{"formula": "tetragonal BaPbZr2O6", "sg": "P4/mmm", "case": "+1.6% strain along the [001] axis, no transverse cell relaxation", "xc": "DFT (PBEsol)", "average nearest-neighbor distance [Å]": 2.261, "shortest bond length from Zr to its first coordination sphere [Å]": 2.082, "maximum distance from Zr to its first-shell neighbors [Å]": 2.136}
{"formula": "orthorhombic MgGa2GeN4", "sg": "Pmm2", "case": "+2% equibiaxial strain in (001), other strain components zero", "xc": "DFT (PBEsol)", "average nearest-neighbor distance [Å]": 1.906, "shortest bond length from N to its first coordination sphere [Å]": 1.854, "maximum distance from N to its first-shell neighbors [Å]": 2.136}
{"formula": "trigonal Y3Sc2GaN6", "sg": "P3m1", "case": "+1.6% equibiaxial strain in (11-20), other strain components zero", "xc": "DFT (PBEsol)", "average nearest-neighbor distance [Å]": 2.310, "shortest bond length from N to its first coordination sphere [Å]": 2.207, "maximum distance from N to its first-shell neighbors [Å]": 2.422}
{"formula": "In2GaAlSb4", "sg": "Pm", "case": "+1.6% biaxial strain in the (100) plane, other dimensions held", "xc": "DFT (PBEsol)", "average nearest-neighbor distance [Å]": 2.721, "shortest bond length from Sb to its first coordination sphere [Å]": 2.674, "maximum distance from Sb to its first-shell neighbors [Å]": 2.856}
{"formula": "MgCdAl4O8", "sg": "F-43m", "case": "on the lattice of MgZnAl4O8", "xc": "DFT (PBEsol)", "average nearest-neighbor distance [Å]": 1.909, "average distance from the Cd site to its 4 nearest neighbors [Å]": 2.029}
{"formula": "tetragonal SrZn2Ge2", "sg": "I4/mmm", "case": "+2% equibiaxial strain in (001), other strain components zero", "xc": "r2SCAN meta-GGA", "average nearest-neighbor distance [Å]": 2.752, "shortest bond length from Sr to its first coordination sphere [Å]": 3.412, "maximum distance from Sr to its first-shell neighbors [Å]": 3.458}
{"formula": "PdNb2S6", "case": "isolated sheet, in-plane strain: -2%, biaxial", "xc": "DFT (PBEsol)", "average nearest-neighbor distance [Å]": 2.378, "vertical distance between the top and bottom atoms [Å]": 3.730, "shortest bond length from S to its first coordination sphere [Å]": 2.310, "maximum distance from S to its first-shell neighbors [Å]": 2.572}
{"formula": "hexagonal NbMoS4", "sg": "P-6m2", "case": "+4.5% equibiaxial strain in (0001), other strain components zero", "xc": "PBE+D3(BJ)", "average nearest-neighbor distance [Å]": 2.470, "shortest bond length from S to its first coordination sphere [Å]": 2.456, "maximum distance from S to its first-shell neighbors [Å]": 2.485}
{"formula": "orthorhombic Cd4S3Se", "sg": "Pmm2", "case": "+1.6% equibiaxial strain in (001), other strain components zero", "xc": "DFT (PBE)", "average nearest-neighbor distance [Å]": 2.608, "shortest bond length from Cd to its first coordination sphere [Å]": 2.590, "maximum distance from Cd to its first-shell neighbors [Å]": 2.697}
{"formula": "orthorhombic Pt2GeSi", "sg": "Pmc21", "case": "sheared by +2.25% between the [001] and [100] axes", "xc": "DFT (PBEsol)", "average nearest-neighbor distance [Å]": 2.431, "shortest bond length from Ge to its first coordination sphere [Å]": 2.486, "maximum distance from Ge to its first-shell neighbors [Å]": 2.963}
{"formula": "orthorhombic HfZrTiN3", "sg": "Imm2", "case": "+1.6% strain along the [100] axis, no transverse cell relaxation", "xc": "r2SCAN meta-GGA", "average nearest-neighbor distance [Å]": 2.221, "shortest bond length from Zr to its first coordination sphere [Å]": 2.233, "maximum distance from Zr to its first-shell neighbors [Å]": 2.311}
{"formula": "monoclinic CuGaW2O8", "sg": "P2", "case": "+1.5% equibiaxial strain in (010), other strain components zero", "xc": "DFT (PBE)", "average nearest-neighbor distance [Å]": 1.913, "shortest bond length from Ga to its first coordination sphere [Å]": 2.011, "maximum distance from Ga to its first-shell neighbors [Å]": 2.096}
{"formula": "orthorhombic HfTi3O8", "sg": "Immm", "case": "+2% strain along the [010] axis, no transverse cell relaxation", "xc": "DFT (PBE)", "average nearest-neighbor distance [Å]": 1.973, "shortest bond length from Hf to its first coordination sphere [Å]": 2.074, "maximum distance from Hf to its first-shell neighbors [Å]": 2.123}
{"formula": "Mn3Ag2Cu5", "sg": "P4/mmm", "case": "+1.6% biaxial strain in the (001) plane, other dimensions held", "xc": "DFT (PBEsol)", "average nearest-neighbor distance [Å]": 2.596, "shortest bond length from Mn to its first coordination sphere [Å]": 2.552, "maximum distance from Mn to its first-shell neighbors [Å]": 3.147}
{"formula": "monoclinic CaNa2ZrS4", "sg": "Pc", "case": "in the unit cell of CaCu2ZrS4", "xc": "DFT (PBEsol)", "average nearest-neighbor distance [Å]": 2.442, "average distance from the Na site to its 5 nearest neighbors [Å]": 2.502}
{"formula": "tetragonal SrCu2Ge2", "sg": "I4/mmm", "case": "in the unit cell of LaCu2Ge2", "xc": "DFT (PBEsol)", "average nearest-neighbor distance [Å]": 2.589, "average distance from the Sr site to its 16 nearest neighbors [Å]": 3.246}